compound, symmetry, case, method, remark, result
γ-Ge3N4, "Fd-3m, no. 227", "vacant Ge site, 16d site (0.5, 0.5, 0.5)", r2SCAN with HSE06 band edges, -, unpaired electrons (charge -2) 2; unpaired electrons (charge -3) 1; unpaired electrons (charge -4) 0.00
monoclinic ZrO2, "P2_1/c, no. 14", Cl interstitial, r2SCAN with HSE06 band edges, further charges may be stable, unpaired electrons (charge +3) 0.00; unpaired electrons (charge +1) 0.00; unpaired electrons (charge 0) 1; unpaired electrons (charge -1) 0.00
FrSc(SeO4)2, P-3, "F on O's site, site 2d at 1/3 2/3 0.13", r2SCAN with HSE06 band edges, -, unpaired electrons (charge +1) 0.00; unpaired electrons (charge 0) 1; unpaired electrons (charge -1) 0.00
NaLuS2, "R-3m, no. 166", vacant S site, r2SCAN with HSE06 band edges, further charges may be stable, unpaired electrons (charge +2) 0.00; unpaired electrons (charge +1) 1; unpaired electrons (charge 0) 0.00
Bi6ZnO7(PO4)2, "C2, no. 5", Fe atom occupying a Zn lattice site, r2SCAN with HSE06 band edges, -, unpaired electrons (charge +2) 4; unpaired electrons (charge +1) 5; unpaired electrons (charge 0) 4; unpaired electrons (charge -1) 3; unpaired electrons (charge -2) 4
BaZn2(PO4)2, P21/c, interstitial O, r2SCAN with HSE06 band edges, -, unpaired electrons (charge +1) 1; unpaired electrons (charge 0) 0.00; unpaired electrons (charge -1) 1; unpaired electrons (charge -2) 0.00
CaMgSi2O6, C2/c, Ca on Mg's site, r2SCAN with HSE06 band edges, -, unpaired electrons (charge +1) 1; unpaired electrons (charge 0) 0.00
Sr2Sn, Pnma, N on Sn's site, r2SCAN with HSE06 band edges, -, unpaired electrons (charge +1) 0.00; unpaired electrons (charge 0) 1
Y2ScN3, P-3m1, "N vacancy, site 2d at 1/3 2/3 0.85", r2SCAN with HSE06 band edges, "further charges may be stable; Its formation energy is below zero at every Fermi level, so either the crystal takes up this defect in bulk, or a competing phase that would limit it isn't listed", unpaired electrons (charge +3) 0.00; unpaired electrons (charge +2) 1
Ta2Pd3Se8, "Pbam, no. 55", "Ta on the Pd site, on the 4g position, fractional coordinates 0.14, 0.28, 0", r2SCAN with HSE06 band edges, further charges may be stable, unpaired electrons (charge +2) 1; unpaired electrons (charge +1) 0.00
wolframite-type ScTaO4, P2/c, Sc vacancy, r2SCAN with HSE06 band edges, further charges may be stable, unpaired electrons (charge +2) 1; unpaired electrons (charge +1) 0.00; unpaired electrons (charge -3) 0.00
BaTiO3, "C222_1, no. 20", H interstitial, r2SCAN with HSE06 band edges, further charges may be stable, unpaired electrons (charge +1) 0.00; unpaired electrons (charge 0) 1
perovskite BaZrS3, Pnma, "N on S's site, site 4c at 0.5 0.25 0.56", r2SCAN+rVV10 with HSE06 band edges, -, unpaired electrons (charge +3) 0.00; unpaired electrons (charge +2) 1; unpaired electrons (charge +1) 0.00; unpaired electrons (charge -1) 0.00
ordered BaSe0.8S0.2, "Immm, no. 71", "K atom occupying a Ba lattice site, Wyckoff position 2a (0, 0, 0)", r2SCAN+rVV10 with HSE06 band edges, further charges may be stable, unpaired electrons (charge 0) 1; unpaired electrons (charge -1) 0.00
Cu2GaBS4, "I-4, no. 82", vacant S site, r2SCAN with HSE06 band edges, further charges may be stable, unpaired electrons (charge +2) 0.00; unpaired electrons (charge 0) 0.00; unpaired electrons (charge -1) 1; unpaired electrons (charge -2) 0.00
La3BO3N2, "Pnma, no. 62", "N on the O site, 4c (0.4, 0.25, 0.42)", r2SCAN with HSE06 band edges, -, unpaired electrons (charge 0) 1; unpaired electrons (charge -1) 0.00
Mg2GeO4, "Imma, no. 74", O self-interstitial, r2SCAN with HSE06 band edges, -, unpaired electrons (charge +1) 1; unpaired electrons (charge 0) 0.00; unpaired electrons (charge -2) 0.00
Cu2Al2Se3S, "C2, no. 5", N atom occupying a S lattice site, r2SCAN with HSE06 band edges, further charges may be stable, unpaired electrons (charge 0) 1; unpaired electrons (charge -1) 0.00
GaAlF6, R-3, Mg on Al's site, r2SCAN with HSE06 band edges, further charges may be stable, unpaired electrons (charge 0) 1; unpaired electrons (charge -1) 0.00
Mg6SnO8, Fm-3m, Sb on Sn's site, r2SCAN with HSE06 band edges, "further charges may be stable; The perfect crystal gains by a distortion that a defect or a carrier set off in another calculation, so it is probably unstable at 0 K, and these numbers are for the undistorted form", unpaired electrons (charge +1) 0.00; unpaired electrons (charge 0) 1
BaBi2O6, "P-31m, no. 162", vacant Bi site, r2SCAN with HSE06 band edges, -, unpaired electrons (charge 0) 1
sillenite Bi12SiO20, -, vacant Bi site, r2SCAN with HSE06 band edges, -, unpaired electrons (charge +2) 1; unpaired electrons (charge +1) 2; unpaired electrons (charge -3) 0.00
Ca2(Se2O5)(SeO3), "P-1, no. 2", "vacant O site, lattice site 2i, frac. coords [0.25, 0.07, 0.96]", r2SCAN with HSE06 band edges, further charges may be stable, unpaired electrons (charge +2) 0.00; unpaired electrons (charge +1) 1; unpaired electrons (charge 0) 0.00
Al2Ge2O7, "C2/c, no. 15", "N atom occupying an O lattice site, crystallographic site 8f, atomic coordinates (0.1, 0.08, 0.1)", r2SCAN with HSE06 band edges, -, unpaired electrons (charge +3) 0.00; unpaired electrons (charge +2) 1; unpaired electrons (charge +1) 0.00; unpaired electrons (charge 0) 1; unpaired electrons (charge -1) 0.00